First-principles data

diffusion of the pair of substitutional P and a vacancy on Ni sites along the Σ7 (321)[-111] symmetric tilt grain boundary in CsCl-type NiAl by RPBE (remark: not checked against measurements; a path might leave an antisite behind) => migration barrier along the easiest direction, referenced to bulk -0.17 eV, migration barrier in the easiest direction minus the bulk's, plus the segregation energy -1.50 eV
diffusion of the pair of substitutional Cl and a vacancy on Cu sites along the (112)[1-10] symmetric tilt grain boundary in θ-CuAl2 by DFT-r2SCAN (remark: not checked against measurements; a path might leave an antisite behind; the defect's lowest form includes an antisite, and might come apart; a lower path may exist) => migration barrier along the easiest direction, referenced to bulk 1.18 eV, migration barrier in the easiest direction minus the bulk's, plus the segregation energy -0.14 eV
diffusion of the pair of substitutional S and a vacancy on Ru sites along the coincidence interface of RuAl(110) with Ti(0001), matched at 10:18 surface cells, rotated by 5.3°, Ti strained by -2.2% and -4.2% by RPBE (remark: the same calculation in r2SCAN missed its lab check; an idealized interface; metastable, as the host can rebuild around the defect; a path might leave an antisite behind; the defect's lowest form includes an antisite, and might come apart) => migration barrier along the easiest direction, referenced to bulk 1.33 eV, migration barrier in the easiest direction minus the bulk's, plus the segregation energy 0.20 eV